Simulation summary

Calculations on a neutral C interstitial in GeSi7C7Sn (Pmm2) (32-atom cell, from the pure elements) with MS0 (remark: doubtful: it includes the strain energy of another functional's geometry) yield a formation energy of 3.29 eV. With r2SCAN+D3(BJ), we obtain for a 2D form of Bi2Sb4SeTe8 (No. 8) (1 monolayer) a cleavage energy of 0.32 J/m².